r2SCAN+rVV10 predicts that HfTiNbN3 (P3m1) has a density of states within about 0.4 eV of the Fermi energy of 0.378 states/eV per atom.

GGA-PBE gives ordered PdNiSe0.5S0.5Te (P3m1) ((2,2) superlattice) a density of states within about 0.4 eV of the Fermi energy of 0.609 states/eV per atom.

r2SCAN meta-GGA predicts that NiNbMo2 (Fm-3m) has a density of states within about 0.4 eV of the Fermi energy of 1.290 states/eV per atom.

GGA-PBEsol predicts that BaCaZrNbO6 (Amm2) ((2,2) superlattice) has a density of states within about 0.4 eV of the Fermi energy of 0.138 states/eV per atom.

GGA-PBE predicts that ordered Hf0.5Zr0.5 (P-6m2) ((3,3) superlattice) has a density of states within about 0.4 eV of the Fermi energy of 1.008 states/eV per atom, a Drude plasma energy ħω_p averaged over directions of 3.686 eV, an intraband plasma energy for polarisation parallel to the basal plane of 3.814 eV, a bare c-axis plasma frequency ωp,c of 3.416 eV, a direction-averaged ρλ of 16.80 10⁻¹⁶ Ω m² and a resistivity–mean free path product in the basal plane of 16.26 10⁻¹⁶ Ω m².

WC gives Ni4Co (I4/m) a density of states within about 0.4 eV of the Fermi energy of 1.321 states/eV per atom, a spin polarisation in the vicinity of the Fermi level of -64.14 % and a maximum spin magnetic moment on a single atom of 1.735 μB.

GGA-PBEsol predicts that La2MnCoSi2 (P-4m2) (remark: doubtful: the average over energy may be far from the value at the Fermi level itself, and can even change the other way) has a density of states within about 0.4 eV of the Fermi energy of 0.852 states/eV per atom.

GGA-PBE predicts that WGeSi (Cmmm) has a density of states within about 0.4 eV of the Fermi energy of 0.215 states/eV per atom.